formula	space group	theory	result
rhombohedral Al<sub>3</sub>B<sub>5</sub>	R-3m, No. 166	r²SCAN	cell volume per atom 9 Å³ per atom
triclinic CuMo<sub>2</sub>O<sub>7</sub>	P-1, No. 2	a learned potential, harmonic, on a structure that the potential relaxed and DFT didn't	minimum optical mode frequency at Γ from a machine-learning force field (MLFF, imaginary modes negative) 63 cm⁻¹; highest zone-centre mode wavenumber from an ML force field neglecting LO/TO splitting 1005 cm⁻¹; lowest cell-doubling zone-boundary phonon frequency (MLIP, imaginary modes shown as negative) 25 cm⁻¹; frequency of the most unstable phonon mode with a machine-learned interatomic potential (negative, or 0 if all modes are stable) 0 cm⁻¹; highest phonon wavenumber calculated with a machine-learning force field 1013 cm⁻¹; average phonon frequency from a machine-learning interatomic potential 393 cm⁻¹